Ru2Pt in R32, rhombohedral, Cu(Ru) (next to 6 Pt and 6 Ru), on 1 of 16 sublattice sites / MACE-MPA-0 (machine-learned potential) / energy of substitution: 0.57 eV
zincblende InSb in F-43m, cubic, Sn(Sb), on 1 of 16 sublattice sites / PBEsol / lattice parameter along the a axis: 6.519 Å / mean dopant–neighbour distance over the 4 closest atoms: 2.776 Å / relative change in volume per atom: -0.102 %
MoFePt2 in P4/mmm, tetragonal, (110) slab, 3.8-Å-thick slab / PBEsol / E_surf: 2.59 J/m^2
Zn6WTeN8 in Pm, monoclinic / HSE06@PBE / calculated E_gap: 2.52 eV
ordered Ga0.5Al0.5P0.75As0.25 in Cm, monoclinic, (010) slab, 5.9-Å-thick slab / PBE / E_surf: 0.82 J/m^2
2H-WTe2, ultrathin sheet, layer count 2 / revPBE / electron affinity: 3.42 eV
MoSSe, neutral Mo(Se) in a sheet, pure-element reservoirs, 36-atom supercell / MACE-MPA-0 (machine-learned potential) / formation enthalpy: 4.00 eV
hexagonal perovskite RbNiCl3 / r²SCAN (remark: doubtful) / average electron effective mass: 5.63 m₀
Ta2O5 in Pmmn, (010) surface, 13.0 Å film / PBEsol / E_surf: 0.74 J/m^2
CaHfNP in R3m, rhombohedral, (11-20) slab, 3.5-Å-thick slab / PBE / VBM depth below vacuum: 4.58 eV
α-NaAlO2, (11-20) slab, 5.7-Å-thick slab / r²SCAN / electron affinity: 1.47 eV
TaWN2 in Pmc21, orthorhombic, (010) slab, 17.5-Å-thick slab / PET-MAD-S 1.6 (machine-learned potential) / E_surf: 2.62 J/m^2
In2GaAs3 in I-4m2, (100) surface, 4.2 Å film / PBEsol / average nearest-neighbor distance: 2.510 Å / slab thickness d between the centres of the outermost atoms: 3.080 Å / minimum nearest-neighbour distance: 2.415 Å
T′-phase La2CuO4, (100) slab, 9.9-Å-thick slab / PBEsol / E_surf: 1.08 J/m^2
Ag2AlGaAs2I2 in C2, (100) surface, 9.2 Å film / HSE06@PBE / calculated direct band gap: 1.484 eV
TaNb2BiO10 in Amm2, neutral Ta-on-Nb antisite (site 2 of 2), 28-atom cell / PBE0@PBE / calculated max. energy gap near EF: 3.491 eV / calculated E_LUMO − E_HOMO: 3.491 eV